DFT results

[PBE0@PBE] Mg3ZnO4 [Pmm2]: calculated E_g (direct) = 5.185 eV